clean Cu(111) surface, reaction Hf(OtBu)4 → Hf(OtBu)3* + OtBu* (Hf(OtBu)4 = tetrakis(tert-butoxo)hafnium) at a full inhibitor layer of 3-hexyne (bound by hexyne → C6H9* + ½ H2; 2.7 per nm²), 1.48 nm² cell, gas at 10 Pa
functional: transition-state theory on rev-vdW-DF2//r²SCAN+rVV10
remark: not checked against measurements; a higher saddle may lie on the way; an unconfirmed saddle; with estimated vibrations
log10 of the first-order rate constant for reaction of the adsorbed species, in s⁻¹, at 250 °C: -23.1

amorphous SiO2 with 4.1 OH/nm², reaction O-[C2H6ClSi]* + Ru(EtCp)2 → O-Ru(EtCp)* + [C2H6ClSi]EtCp (Ru(EtCp)2 = bis(ethylcyclopentadienyl)ruthenium) at a full inhibitor layer of dichlorodimethylsilane (bound by SiMe2Cl2 + H* → SiC2H6Cl* + HCl; 2.8 per nm²), 1.45 nm² cell, gas at 10 Pa
functional: transition-state theory on ωB97M-V//r²SCAN+rVV10
remark: not checked against measurements; from a constrained structure, not a true saddle; one patch of a glass that a learned potential made; the slab has a lower form; with estimated vibrations
log10 of the first-order rate constant for reaction of the adsorbed species, in s⁻¹, at 250 °C: -38.0